Simulation summary

transition-state theory on r2SCAN+rVV10 predicts that hydridodimethylaluminium adsorbed on a full inhibitor layer of butanethiol (bound by BuSH → C4H9S* + ½ H2; 5.6 per nm²), less one molecule per cell, on pristine TiN(100) (A = 1.78 nm² per cell) (remark: not checked against measurements; the reference layer relaxed to a lower form; with estimated vibrations) has an Arrhenius desorption activation energy of the intact molecule at 250 °C of 1.18 eV, a base-10 logarithm of the Arrhenius A factor for non-dissociative desorption in s⁻¹ at 250 °C of 19.9, a log10 of the first-order rate constant for molecular desorption in s⁻¹ at 150 °C of 5.8, a log10 of the first-order rate constant for molecular desorption in s⁻¹ at 250 °C of 8.5 and a log10 of the first-order rate constant for molecular desorption in s⁻¹ at 350 °C of 10.3.
transition-state theory on optB88-vdW//r2SCAN+rVV10 gives methoxo(methyl)bis(methylcyclopentadienyl)hafnium adsorbed on bare a-HfO₂ (A = 1.19 nm² per cell) (remark: not checked against measurements; crowded by its periodic images; one patch of a glass that a learned potential made; the adsorbed molecule has a nearly broken bond) an Arrhenius desorption activation energy of the intact molecule at 250 °C of 2.69 eV, a log10 of the first-order rate constant for molecular desorption in s⁻¹ at 150 °C of -11.7, a log10 of the first-order rate constant for molecular desorption in s⁻¹ at 250 °C of -5.5, a log10 of the first-order rate constant for molecular desorption in s⁻¹ at 350 °C of -1.4 and a log10 of the first-order rate constant for molecular desorption in s⁻¹ at 450 °C of 1.6.
transition-state theory on optB88-vdW//r2SCAN+rVV10 predicts that (cyclopentadienyl)tris(dimethylamido)hafnium adsorbed on a full inhibitor layer of butyl(dimethylamino)dimethylsilane (bound by SiMe2(nBu)(NMe2) → SiC8H20N* + ½ H2; 1.9 per nm²), less one molecule per cell, on bare Ru(0001) surface (A = 1.57 nm² per cell) (remark: not checked against measurements; with estimated vibrations) has an Arrhenius desorption activation energy of the intact molecule at 250 °C of 1.85 eV, a log10 of the first-order rate constant for molecular desorption in s⁻¹ at 150 °C of 1.8, a log10 of the first-order rate constant for molecular desorption in s⁻¹ at 250 °C of 6.0 and a log10 of the first-order rate constant for molecular desorption in s⁻¹ at 350 °C of 8.9.
transition-state theory on ωB97M-V//r2SCAN+rVV10 predicts that Si(NCO)4 adsorbed on a full inhibitor layer of (dimethylamino)trimethylsilane (bound by SiMe3(NMe2) + H* → SiC3H9* + C2H7N; 2.8 per nm²) on amorphous SiO2 with 4.1 OH per nm² (1.45 nm² cell) (remark: not checked against measurements; one patch of a glass that a learned potential made; the slab has a lower form; with estimated vibrations) has an Arrhenius desorption activation energy of the intact molecule at 250 °C of 0.76 eV, a log10 of the first-order rate constant for molecular desorption in s⁻¹ at 150 °C of 8.7, a log10 of the first-order rate constant for molecular desorption in s⁻¹ at 250 °C of 10.5 and a log10 of the first-order rate constant for molecular desorption in s⁻¹ at 350 °C of 11.6.
transition-state theory on r2SCAN+rVV10 gives WF6 adsorbed on a full inhibitor layer of acetic acid (bound by AcOH → C2H3O2* + ½ H2; 7.4 per nm²), less one molecule per cell, on bare W(110) surface (A = 1.48 nm² per cell) (remark: not checked against measurements; the adsorbed precursor is ionized, so this holds only at about one per cell; with estimated vibrations) an Arrhenius desorption activation energy of the intact molecule at 400 °C of 0.97 eV, a base-10 logarithm of the Arrhenius A factor for non-dissociative desorption in s⁻¹ at 400 °C of 15.5, a log10 of the first-order rate constant for molecular desorption in s⁻¹ at 250 °C of 6.1, a log10 of the first-order rate constant for molecular desorption in s⁻¹ at 400 °C of 8.2 and a log10 of the first-order rate constant for molecular desorption in s⁻¹ at 550 °C of 9.5.
transition-state theory on rev-vdW-DF2//r2SCAN+rVV10 gives Mo(C6H6)2 adsorbed on bare Cu(111) surface (A = 0.88 nm² per cell) (remark: this method missed its lab check on desorption; a structure isn't fully relaxed) an Arrhenius desorption activation energy of the intact molecule at 250 °C of 0.81 eV, a log10 of the first-order rate constant for molecular desorption in s⁻¹ at 150 °C of 6.3, a log10 of the first-order rate constant for molecular desorption in s⁻¹ at 250 °C of 8.2, a log10 of the first-order rate constant for molecular desorption in s⁻¹ at 350 °C of 9.4 and a log10 of the first-order rate constant for molecular desorption in s⁻¹ at 450 °C of 10.3.